First-principles data

rVV10 predicts that C4H6N4O3Se2 (space group P-1, triclinic) (keeping the C4H6N4O3S2 lattice) has a mean electron mass of 2.05 electron masses.